With PBEsol, we obtain for a (11-20) slab of rhombohedral GaZr₂C [R-3m, #166] (slab thickness = 9.9 Å) a DOS near EF (about ±0.2 eV) of 0.650 states/eV per atom.

With HISS, we obtain for a film with its surfaces parallel to the (101) planes of IrNb (approximately 9 Å thick) a DOS near EF (about ±0.2 eV) of 0.636 states/eV per atom.

With r²SCAN+rVV10, we obtain for a free-standing 2D crystal of monoclinic MoTiZr₂Se₈ [C2/m, #12] (1-layer slab) (remark: doubtful) a DOS near EF (about ±0.2 eV) of 0.526 states/eV per atom.

Calculations on a (111) slab of L12 Pd₃Mn (slab thickness = 8.9 Å) with PBEsol (remark: doubtful) yield a DOS near EF (about ±0.2 eV) of 0.932 states/eV per atom and a spin polarisation of the electronic states near the Fermi level of -19.46 %.

Calculations on a (110) slab of cubic GaRhRuZr [F-43m, #216] (slab thickness = 4.4 Å) with HSE06 yield a DOS near EF (about ±0.2 eV) of 0.412 states/eV per atom.

Calculations on a film with its surfaces parallel to the (001) planes of NbTi₂ (approximately 13 Å thick) with LDA yield a DOS near EF (about ±0.2 eV) of 1.581 states/eV per atom.

Calculations on the (100) surface of La2Sc2Ge2N [I4/mmm] (10.9 Å film) with r²SCAN yield a DOS near EF (about ±0.2 eV) of 0.558 states/eV per atom.

With WC, we obtain for a (110) slab of tetragonal AlAuTa₂ [P4mm, #99] (slab thickness = 10.1 Å) a DOS near EF (about ±0.2 eV) of 0.649 states/eV per atom.

Calculations on a (010) slab of monoclinic Au₂La₃Si₄ [C2/m, #12] (slab thickness = 4.2 Å) with BEEF-vdW yield a DOS near EF (about ±0.2 eV) of 0.512 states/eV per atom.

Calculations on a free-standing 2D crystal of trigonal SnNbHfS₆ [P312, #149] (1-layer slab) with WC yield a DOS near EF (about ±0.2 eV) of 0.252 states/eV per atom.

With LDA, we obtain for a (001) slab of orthorhombic CoHfGe [Pnma, #62] (slab thickness = 14.2 Å) a DOS near EF (about ±0.2 eV) of 0.873 states/eV per atom.

With HSE06, we obtain for a film with its surfaces parallel to the (100) planes of GaY₂Si₂ (around 8 Å in thickness, indices relative to the ordered structure's axes, outermost Y exchanged for Lu) a DOS near EF (about ±0.2 eV) of 0.355 states/eV per atom.

With HSE06, we obtain for a (101) slab of tetragonal SnAg₄Sb [P4/mmm, #123] (slab thickness = 13.6 Å) (remark: doubtful) a DOS near EF (about ±0.2 eV) of 0.285 states/eV per atom.

Calculations on tetragonal Al₃V₅ [I4/mmm, #139] with PBEsol yield a DOS near EF (about ±0.2 eV) of 0.867 states/eV per atom.

With EV93, we obtain for a (101) slab of tetragonal Mn₃B₂ [P4/mbm, #127] (slab thickness = 7.7 Å) a DOS near EF (about ±0.2 eV) of 0.826 states/eV per atom, a spin polarisation of the electronic states near the Fermi level of 21.66 % and a maximum site-projected spin moment of 3.174 μB.

With r²SCAN, we obtain for a (10-10) slab of trigonal Fe₃La₂ [P-3m1, #164] (slab thickness = 3.5 Å) a DOS near EF (about ±0.2 eV) of 0.511 states/eV per atom, a spin polarisation of the electronic states near the Fermi level of -12.36 % and a maximum site-projected spin moment of 2.424 μB.

With MGGAC, we obtain for tetragonal ZrCaP [P4/nmm, #129] a DOS near EF (about ±0.2 eV) of 0.243 states/eV per atom.

Calculations on the (11-20) surface of Ti4InGeN2 [P-6m2] (6.0 Å film) with r²SCAN yield a DOS near EF (about ±0.2 eV) of 0.527 states/eV per atom.

Calculations on a film with its surfaces parallel to the (100) planes of Ni₄Pd (slab thickness ca. 7 Å, Miller indices {211} referred to the underlying cubic lattice) with N12 yield a DOS near EF (about ±0.2 eV) of 1.727 states/eV per atom, a spin polarisation of the electronic states near the Fermi level of -79.17 % and a maximum site-projected spin moment of 0.689 μB.

With PBEsol, we obtain for a (010) slab of monoclinic PdTeSe [P2₁/m, #11] (slab thickness = 7.8 Å) a DOS near EF (about ±0.2 eV) of 0.555 states/eV per atom.

Calculations on a (111) film of TaRh3 (about 11 Å thick) with WC yield a DOS near EF (about ±0.2 eV) of 0.821 states/eV per atom.

With PBEsol, we obtain for the (101) surface of Nb2Ru3Al [P4/mmm] (11.7 Å film) a DOS near EF (about ±0.2 eV) of 0.645 states/eV per atom.

Calculations on a (110) slab of tetragonal Al₅Pd₄Mn [P4/mmm, #123] (slab thickness = 8.5 Å) with PBEsol yield a DOS near EF (about ±0.2 eV) of 0.466 states/eV per atom and a maximum site-projected spin moment of 2.998 μB.

Calculations on a (110) slab of tetragonal GaAuCa₂ [P4/mmm, #123] (slab thickness = 10.1 Å) with LDA yield a DOS near EF (about ±0.2 eV) of 0.620 states/eV per atom.